First-principles data

[PBEsol] SrNiTeO6 [P312, no. 149], +1.2% isotropic strain within the (0001) plane: mean atomic volume = 13 A^3/atom
[PBEsol] MgAl2O4 spinel, under uniaxial strain of -1.5% in the [111] direction: theoretical lowest direct bandgap = 5.205 eV
[HSE06] BaCO3 [R3m, no. 160], (0001)-plane biaxial strain: +1%, cell clamped out of plane: theoretical lowest direct bandgap = 6.433 eV, strain energy = 0.992 meV/atom, ⟨σ∥⟩ (tension positive) = 1.444 GPa
[PET-OMat-S (machine-learned potential)] RhSi2 [Fm-3m, no. 225] (remark: without LO-TO splitting): maximum zone-center phonon frequency (no LO-TO splitting) = 266 cm⁻¹
[PBEsol] NbZrCN [Pmm2, no. 25] (remark: without LO-TO splitting): maximum zone-center phonon frequency (no LO-TO splitting) = 719 cm⁻¹
[HSE06] In4GaBP6 [C222], on the lattice of In4GaBAs6: theoretical bandgap energy = 0.8 eV
[r2SCAN] CdSnF6 [Fm-3m, no. 225], external pressure of 16 GPa (remark: without LO-TO splitting): maximum zone-center phonon frequency (no LO-TO splitting) = 788 cm⁻¹
[r2SCAN] β-WB, under uniaxial strain of -0.5% in the [001] direction: mean density of states in a window of roughly ±0.2 eV centred on EF = 0.374 states/eV per atom, mean carrier speed at the Fermi energy = 7.006 10⁵ m/s, strain energy = 0.388 meV/atom, uniaxial normal stress (compression negative) = -2.218 GPa
[HSE06] Na3ClF2 [P-3m1, no. 164] (remark: without LO-TO splitting): maximum zone-center phonon frequency (no LO-TO splitting) = 322 cm⁻¹
[HSE06] Cu2ZnI4 [I-42m]: mean atomic volume = 33 A^3/atom
[MACE-MPA-0 (machine-learned potential)] Y3SbSe2 [Immm, no. 71] (remark: without LO-TO splitting): maximum zone-center phonon frequency (no LO-TO splitting) = 190 cm⁻¹
[LDA] InGa3P4 [P3m1, no. 156], (10-10)-plane biaxial strain: -3.6%, cell clamped out of plane: strain energy = 39.43 meV/atom, ⟨σ∥⟩ (tension positive) = -8.840 GPa
[HSE06] ZnGePAs [R3m] (remark: without LO-TO splitting): maximum zone-center phonon frequency (no LO-TO splitting) = 389 cm⁻¹
[r2SCAN] BaCaOS [P6_3mc, no. 186]: mean atomic volume = 26 A^3/atom
[r2SCAN] VMn3Ga2C2 [P3m1, no. 156]: net magnetization = 1.0 μB per atom
[PBEsol] RbPtO6Cl [P312, no. 149] (remark: doubtful): electron band mass = 1.79 mₑ
[PET-OMat-S (machine-learned potential)] CaCrMnP2 [I-4m2, no. 119]: ΔEf = -0.7 eV per atom
[TASK] zinc-blende GaN, +2.4% isotropic strain within the (110) plane: theoretical lowest direct bandgap = 2.373 eV [experiment: unstrained GaN (zincblende, F-43m): band gap = 3.3 eV (low temperature)]
[HSE06] TlTaF6 [R-3, no. 148] (remark: doubtful): electron band mass = 2.65 mₑ
[HSE06] wolframite NiWO4, +1% isotropic strain within the (001) plane (remark: not the ground state): net magnetization = 0.3 μB per atom
[rVV10] TiRe3S6Te2 [P3m1, no. 156]: mean atomic volume = 20 A^3/atom
[PBEsol+D3] Ga2AlSb3 [I-4m2, no. 119], under uniaxial strain of +3.6% in the [100] direction: theoretical lowest direct bandgap = 0.192 eV
[PBEsol] Sm2ZnIn [P4/mmm, no. 123]: lowest optical phonon frequency at Γ (imaginary shown as negative) = 76.87 cm⁻¹
[PBEsol] CdHgZn2S4 [P-42m, no. 111] (remark: doubtful): static k value = 12